Calculated properties

Within MACE-MPA-0 (machine-learned potential), neutral V_S (site 2 of 6) in tantalum tungsten sulfide (TaW2S6) in Cm (27-atom cell, from the pure elements) (remark: doubtful: it includes the strain energy of another functional's geometry) is found to have a ΔEf of 2.69 eV.
Neutral Ir_Al in ordered IrGa0.75Al0.25 in P4/mmm (32-atom cell, from the pure elements) was studied in DFT-PBEsol, where its ΔEf equals 3.61 eV.
Within DFT (LDA), neutral C_N in Sc8CN3S3 in R-3m (60-atom cell, from the pure elements) (remark: doubtful: it includes the strain energy of another functional's geometry) is found to have a ΔEf of 2.99 eV.
Neutral Ga_P in Ga4Al2PAs5 in R3 (48-atom cell, from the pure elements) was studied in PET-OMat-S (machine-learned potential), where its ΔEf equals 2.08 eV.
Neutral V_Ta (11-fold site) in tantalum aluminum silicide (Ta5AlSi2) in I4/mcm (32-atom cell, from the pure elements) was studied in DFT-r2SCAN, where its ΔEf equals 4.07 eV.
Within vdW-DF2, a neutral Ir vacancy in Ti3Ir2Pd in P4/mmm (24-atom cell, from the pure elements) (remark: doubtful: it includes the strain energy of another functional's geometry) is found to have a ΔEf of 1.92 eV.
Within DFT-PBEsol, neutral Sn_Au (next to 1 Au, 1 In and 6 Sn) in intermetallic PdAu3In3Sn3 in P3m1 (30-atom cell, from the pure elements) is found to have a ΔEf of 0.86 eV.
A neutral Si-on-Pd antisite in Ti2PdSi2 in P4/mbm (30-atom cell, from the pure elements) was studied in DFT (LDA) (remark: doubtful: it includes the strain energy of another functional's geometry), where its ΔEf equals 1.69 eV.
Within vdW-DF2, neutral V_Sb (5-fold site) in barium palladium gold antimonide (Ba2Pd4AuSb3) in P-4m2 (30-atom cell, from the pure elements) (remark: doubtful: it includes the strain energy of another functional's geometry) is found to have a ΔEf of 1.33 eV.
Neutral Ca_i in intermetallic Ca4Cu in Pm-3m (40-atom cell, Cu-rich) was studied in DFT-r2SCAN (remark: doubtful: the cells may differ in a second way, such as a distortion that only some of them made, so their differences needn't come from the stated change), where its ΔEf equals 0.83 eV.
Neutral H_i in radium strontium fluoride (RaSr2F6) in I4/mmm (36-atom cell, from the pure elements) was studied in DFT-r2SCAN, where its ΔEf equals 2.26 eV.
A neutral Pt vacancy (next to 4 Hf and 8 Pt) in ScHfPt6 in P4/mmm (32-atom cell, from the pure elements) was studied in MACE-MPA-0 (machine-learned potential), where its ΔEf equals 2.14 eV.
Within DFT (LDA), neutral V_Zr in zirconium cobalt germanide (Zr4Co7Ge6) in Im-3m (34-atom cell, from the pure elements) is found to have a ΔEf of 3.73 eV.
Within LAK, neutral Ag_Pt in intermetallic PtPd2Ag3 in P-3m1 (36-atom cell, from the pure elements) (remark: doubtful: it includes the strain energy of another functional's geometry) is found to have a ΔEf of 0.02 eV.
Within DFT-r2SCAN, neutral P_i in In3P2Sb in P3m1 (48-atom cell, from the pure elements) is found to have a ΔEf of 2.73 eV.
A neutral Pd vacancy (next to 12 Pd) in Pd7Te in Fm-3m (32-atom cell, Te-rich) was studied in optB86b-vdW (remark: doubtful: it includes the strain energy of another functional's geometry), where its ΔEf equals 1.45 eV.
Within rVV10, neutral V_O (site 1 of 2) in PdO2F2 in P-1 (30-atom cell, from the pure elements) is found to have a ΔEf of 1.12 eV.
Neutral Hf_i in cesium lithium hafnium selenide (Cs2Li2HfSe4) in C222 (36-atom cell, from the pure elements) was studied in SevenNet-0 (machine-learned potential), where its ΔEf equals -0.39 eV.
Within PET-MAD-S 1.6 (machine-learned potential), neutral Sb_i in tantalum iridium aluminum antimonide (Ta2Ir2AlSb) in Fdd2 (24-atom cell, from the pure elements) is found to have a ΔEf of 2.96 eV.
Within r²SCAN+SOC, neutral V_Sn in intermetallic Ti2NbSn in P4/mmm (32-atom cell, from the pure elements) is found to have a ΔEf of 4.16 eV.
Neutral V_La (next to 1 Cu, 3 La and 12 Pd) in intermetallic La3Pd8Cu in Cm (36-atom cell, from the pure elements) was studied in r²SCAN+SOC (remark: doubtful: it includes the strain energy of another functional's geometry), where its ΔEf equals 2.41 eV.
Within SevenNet-0 (machine-learned potential), a neutral Ge vacancy in La3CrAl3Ge2 in P31m (27-atom cell, from the pure elements) is found to have a ΔEf of 1.56 eV.
Within DFT (LDA), neutral V_O (site 2 of 3) in ordered Sn0.75Ge0.25O2 in C222 (36-atom cell, from the pure elements) (remark: doubtful: it includes the strain energy of another functional's geometry) is found to have a ΔEf of 4.31 eV.
A neutral As vacancy (site 2 of 2) in Sr3Ga2As4 in C2/c (36-atom cell, from the pure elements) was studied in DFT-HSE06 (remark: doubtful: it includes the strain energy of another functional's geometry), where its ΔEf equals 2.65 eV.